{"formula": "Cd2HgZnSe2S2", "sg": "Pmm2", "xc": "DFT-PBEsol", "E_f [eV/atom]": -0.52}
{"formula": "SrSn2", "sg": "I41/amd", "xc": "vdW-DF2", "cell volume per atom [Å³/atom]": 36.8}
{"formula": "BaCo2Sb2", "sg": "I4/mmm", "xc": "TM", "net spin moment [μB per atom]": 0.36}
{"formula": "VW", "sg": "Pm-3m", "xc": "HISS", "calculated E_g [eV]": 0.00}